Task: estimate the DFT-r2SCAN result for Zr₂CO (space group C2/c, No. 15).
Answer: optical dielectric constant (real part, 633 nm) -11 and optical dielectric constant (imaginary part, 633 nm) 10

Task: estimate the r²SCAN+rVV10 result for ThK₂I₄Br₂ (space group C2/m, No. 12).
Answer: cell volume per atom 41.7 Å3/atom

Q: What does DFT-HSE06 give for Ag₃Na₂KCl₆ (space group C2/m, No. 12)?
A: The computed E_g^dir is 4.08 eV and the computed band gap with SOC is 3.91 eV.

Task: estimate the r²SCAN+rVV10 result for ZrTi2Se6 (space group C2/m).
Answer: electric field gradient V_zz at Zr -3.29 ×10²¹ V/m², Zr quadrupolar asymmetry parameter η_Q 0.35, Zr NQCC (absolute value) 14.0 MHz, highest Zr NQR frequency 4.11 MHz, electric field gradient V_zz at Ti -1.95 ×10²¹ V/m² and Ti quadrupolar asymmetry parameter η_Q 0.11